Computed values

With DFT (r2SCAN), we obtain for Zr2GeN4 (P-4m2, tetragonal) a net magnetic moment μ of 0.00 μB/atom.